First-principles data

Within r²SCAN, orthorhombic Nb6VSn (space group Cmmm) is found to have a width of hyperbolic range of 0.00 eV and a mean interband ε2 from 800 to 2500 nm of 60.
tetragonal LaPd2GaGe (space group P4/nmm) was studied in r²SCAN, where its width of hyperbolic range equals 0.00 eV and its mean interband ε2 from 800 to 2500 nm equals 29.
Within r²SCAN, monoclinic SrMg3Ag9 (space group C2/m) is found to have a width of hyperbolic range of 0.00 eV and a mean interband ε2 from 800 to 2500 nm of 50.
orthorhombic Sr3Ni2Cu4P6 (space group Immm) was studied in r²SCAN, where its width of hyperbolic range equals 0.00 eV and its mean interband ε2 from 800 to 2500 nm equals 27.
La6P2Se3S (space group C2/m) was studied in r²SCAN+rVV10, where its width of hyperbolic range equals 0.00 eV and its mean interband ε2 from 800 to 2500 nm equals 8.0.
Within r²SCAN, tetragonal Ca2IrAuN (space group P4/mmm) is found to have a width of hyperbolic range of 0.21 eV and a mean interband ε2 from 800 to 2500 nm of 13.
Within r²SCAN, Fe2Co3 (space group C2/m) is found to have a width of hyperbolic range of 0.00 eV and a mean interband ε2 from 800 to 2500 nm of 19.
Hf6RuAs2 (space group P-62m) was studied in r²SCAN, where its width of hyperbolic range equals 0.00 eV and its mean interband ε2 from 800 to 2500 nm equals 36.